We ran r2SCAN+rVV10 on one CO2 molecule in borosilicate glass (BSG) with 4 B atoms per 15 Si atoms (Si$_{30}$B$_8$O$_{72}$ cell) (at one cell's lowest site, centred 2.85 Å from the nearest atom of the undisturbed glass, closest contact C to O 2.86 Å, at rest) (remark: the glass is a bond-switching model) and found that its molecular Bader charge is -0.01 e, its bond length (maximum over the molecule's bonds) is 1.170 Å, its maximum atomic displacement of the glass is 0.08 Å and its strain energy E$_{strain}$ of the host glass is 0.02 eV.

When one N2 molecule in amorphous Sc2O3 (at one cell's lowest site, centred 2.39 Å from the nearest atom of the undisturbed glass, closest contact N to Sc 2.44 Å, at rest) is calculated with r2SCAN+rVV10 (remark: a learned potential made the glass; for the intact gas, which may also react with the glass), the molecular Bader charge is -0.19 e, the molecular bond distance d$_{mol}$ is 1.120 Å, the maximum atomic displacement of the glass is 0.21 Å and the strain energy E$_{strain}$ of the host glass is 0.25 eV.

When one H2 molecule in non-crystalline GeSe (at one cell's bottleneck, centred 2.11 Å from the nearest atom of the undisturbed glass, closest contact H to Se 2.54 Å, at the transition state) is calculated with r2SCAN+rVV10 (remark: a learned potential made the glass), the molecular Bader charge is -0.04 e, the molecular bond distance d$_{mol}$ is 0.746 Å, the maximum atomic displacement of the glass is 0.60 Å and the strain energy E$_{strain}$ of the host glass is 0.29 eV.

When one Cl2 molecule in organosilica glass (SiCOH) with equimolar CH3 and Si (model composition Si$_{22}$C$_{22}$O$_{33}$H$_{66}$) (at one cell's lowest site, centred 1.9 Å from the nearest atom of the undisturbed glass, closest contact Cl to H 2.66 Å, at rest) is calculated with r2SCAN+rVV10 (remark: the glass is a bond-switching model; for the intact gas, which may also react with the glass), the molecular Bader charge is -0.02 e, the molecular bond distance d$_{mol}$ is 1.989 Å, the maximum atomic displacement of the glass is 1.28 Å and the strain energy E$_{strain}$ of the host glass is 0.17 eV.

We ran r2SCAN+rVV10 on one HCl molecule in non-crystalline GeS$_2$ (at one cell's lowest site, centred 2.92 Å from the nearest atom of the undisturbed glass, closest contact H to S 2.12 Å, at rest) (remark: a learned potential made the glass; for the intact gas, which may also react with the glass) and found that its molecular Bader charge is -0.08 e, its molecular bond distance d$_{mol}$ is 1.323 Å, its maximum atomic displacement of the glass is 0.51 Å and its strain energy E$_{strain}$ of the host glass is 0.10 eV.